DFT results

[MACE-MPA-0 (machine-learned potential)] InGa₄AsSb₄ (Cm), neutral arsenic antisite on the antimony site (site 3 of 4), supercell size: 30 atoms, reference: pure elements: defect formation energy = -0.22 eV
[MACE-MPA-0 (machine-learned potential)] ScZr9In2 (P4/mmm), neutral Sc-on-In antisite, 24-atom cell, from the pure elements: defect formation energy = 1.24 eV
[WC] In₂GaAlSb₄ (P4̄m2), neutral aluminum antisite on the gallium site, supercell size: 32 atoms, reference: pure elements (remark: doubtful: it includes the strain energy of another functional's geometry): defect formation energy = -0.11 eV
[DFT-r2SCAN] ScAu₄Zn₃ (P4/mmm), neutral gold vacancy defect, supercell size: 32 atoms, reference: pure elements: defect formation energy = 0.73 eV
[r2SCAN+D4] In₃GaP₂As₂ (Fmm2), neutral phosphorus vacancy defect, supercell size: 32 atoms, reference: pure elements (remark: doubtful: it includes the strain energy of another functional's geometry): defect formation energy = 2.92 eV
[PET-MAD-S 1.6+D3(BJ) (machine-learned potential)] ZrTi₂Sn₂S₁₀ (P3m1), neutral sulfur vacancy defect (site 7 of 10), supercell size: 45 atoms, reference: pure elements: defect formation energy = 2.01 eV
[MACE-MPA-0 (machine-learned potential)] Hf₃Zr₃TaN₈ (R3̄m), neutral hafnium vacancy defect, supercell size: 30 atoms, reference: pure elements: defect formation energy = 3.53 eV
[DFT-PBEsol] Ag₆Al₅ (Cm), neutral aluminum vacancy defect (next to 8 Ag and 4 Al), 33-site supercell, μ_Al at the Al-rich limit: defect formation energy = 0.81 eV
[r2SCAN+rVV10] Pt5SSe4Te5 (P3m1), neutral Se vacancy (site 2 of 4), 45-atom cell, from the pure elements: defect formation energy = 1.36 eV
[r2SCAN+SOC] Ni₆AuAg₃In₂ (P3m1), neutral silver vacancy defect (site 2 of 3), supercell size: 36 atoms, reference: pure elements: defect formation energy = 1.22 eV
[r2SCAN-L] strontium lutetium oxide (Cmcm), neutral krypton at an interstitial site, supercell size: 28 atoms, reference: pure elements (remark: doubtful: it includes the strain energy of another functional's geometry): defect formation energy = 7.56 eV
[r2SCAN+rVV10] GaAlAsSb (P3m1), neutral gallium antisite on the antimony site (next to 4 Ga), supercell size: 36 atoms, reference: pure elements (remark: doubtful: it includes the strain energy of another functional's geometry): defect formation energy = 1.16 eV
[MACE-MPA-0 (machine-learned potential)] Cs₃CoH₆ (Fm3̄m), neutral cesium vacancy defect (6-fold site), supercell size: 30 atoms, reference: pure elements: defect formation energy = -0.01 eV
[DFT-r2SCAN] CuIn4 (C2/m), neutral C interstitial, 30-atom cell, In-rich (remark: doubtful: the cell may not be fully relaxed): defect formation energy = 2.89 eV
[DFT-HSE06] Ga₃PSb₂ (R3), neutral antimony vacancy defect (site 2 of 2), supercell size: 24 atoms, reference: pure elements (remark: doubtful: it includes the strain energy of another functional's geometry): defect formation energy = 2.76 eV
[SevenNet-l3i5 (machine-learned potential)] La₂MnPt₉ (P4/mmm), neutral manganese antisite on the platinum site (site 1 of 4), supercell size: 24 atoms, reference: pure elements: defect formation energy = 0.52 eV
[DFT-HSE06] YAlGe₂O₇ (C2), neutral germanium vacancy defect, supercell size: 33 atoms, reference: pure elements: defect formation energy = 11.36 eV
[DFT-r2SCAN] MgLaRu (P31m), neutral Ru vacancy (next to 6 La and 3 Mg), 27-atom cell, from the pure elements: defect formation energy = -0.22 eV
[DFT-HSE06] Ta6CrAlC4 (P-6m2), neutral Al-on-Ta antisite (site 1 of 3), 48-atom cell, from the pure elements (remark: doubtful: it includes the strain energy of another functional's geometry): defect formation energy = 2.18 eV
[DFT-PBEsol] LaFeAl11 (P-1), neutral Al vacancy (next to 12 Al, 1 Fe and 1 La), 26-atom cell, from the pure elements: defect formation energy = 1.06 eV
[PET-OMAD-S (machine-learned potential)] TaW₃SSe₇ (Pm), neutral selenium vacancy defect (site 2 of 7), supercell size: 24 atoms, reference: pure elements (remark: doubtful: it includes the strain energy of another functional's geometry): defect formation energy = 3.53 eV
[DFT-HSE06] Ca2ZnGa4Al3 (P-4m2), neutral Ga interstitial, 30-atom cell, from the pure elements (remark: doubtful: it includes the strain energy of another functional's geometry): defect formation energy = 2.47 eV
[DFT-r2SCAN] Ir₂Ni₄In₂C (P4/mmm), neutral indium antisite on the iridium site, supercell size: 36 atoms, reference: pure elements: defect formation energy = 1.48 eV
[DFT-PBEsol] Ti₃AlC (Cmcm), neutral aluminum vacancy defect, supercell size: 30 atoms, reference: pure elements: defect formation energy = 2.92 eV
[HSE06+D3(BJ)] Hf₂Zr₂VS₁₀ (C2/m), neutral hafnium antisite on the zirconium site, supercell size: 30 atoms, reference: pure elements (remark: doubtful: it includes the strain energy of another functional's geometry): defect formation energy = 0.20 eV
[DFT-PBEsol] LaRhSi₃ (I4mm), neutral lanthanum vacancy defect, supercell size: 25 atoms, reference: pure elements: defect formation energy = 4.69 eV
[DFT-r2SCAN] Ta₂MoN₃ (P6̄m2), neutral molybdenum vacancy defect, supercell size: 24 atoms, reference: pure elements: defect formation energy = 0.64 eV
[DFT-PBEsol] BaPtIrGe₂ (I4̄m2), neutral platinum antisite on the iridium site, supercell size: 25 atoms, reference: pure elements: defect formation energy = -0.17 eV
[DFT (LDA)] AgCu₂Al₄ (R3̄m), neutral silver vacancy defect, supercell size: 28 atoms, reference: pure elements (remark: doubtful: it includes the strain energy of another functional's geometry): defect formation energy = 1.19 eV
[DFT-HSE06] Ni₅AuSn₂ (Ama2), neutral gold vacancy defect, supercell size: 48 atoms, reference: pure elements (remark: doubtful: it includes the strain energy of another functional's geometry): defect formation energy = 0.38 eV
[DFT (LDA)] Hf₂IrAl₃ (R3̄m), neutral hafnium antisite on the aluminum site, supercell size: 24 atoms, reference: pure elements: defect formation energy = 1.23 eV
[DFT-PBEsol] K₃AuSe₂ (R3̄c), neutral selenium self-interstitial, supercell size: 24 atoms, reference: pure elements: defect formation energy = 0.51 eV